Calculated properties

Q: What does LDA give for Hf5Zr3S4 (space group Cm) (remark: doubtful: it includes the strain energy of another functional's geometry)?
A: The energy of mixing from Zr2S and Hf2S in the P-3m1 structure is 7.232 meV/atom.

Q: What does HSE06 give for monoclinic BaSiSe3 (space group C2/m, monoclinic)?
A: The electron effective mass is 0.71 electron masses.

Q: What does WC give for W2HfSi2C5 (space group P3m1)?
A: The density of states within about 0.2 eV of the Fermi level is 0.538 states/eV per atom.

Task: estimate the LDA result for tetragonal CaFe2Al3 (space group P4/mmm, tetragonal) (+2.25% shear, axes [110] and [001]).
Answer: computed band gap 0.00 eV

Q: What does r2SCAN+D3(BJ) give for monoclinic ordered InSe0.25S0.75 (space group Cm, monoclinic) ((100) in-plane biaxial strain of +0.5%)?
A: The volume is 27.5 Å³ per atom.

Q: What does LDA give for monoclinic Ag4SiGeS6 (space group Cm, monoclinic) (remark: doubtful: it includes the strain energy of another functional's geometry)?
A: The formation energy is -0.32 eV per atom.

Task: estimate the PET-OMat-S (machine-learned potential) result for orthorhombic TaTiMo2 (space group Cmmm, orthorhombic).
Answer: volume 16.5 Å³ per atom

Q: What does OFR2 give for SrMg2PtZn (space group I4mm)?
A: The volume is 22.2 Å³ per atom.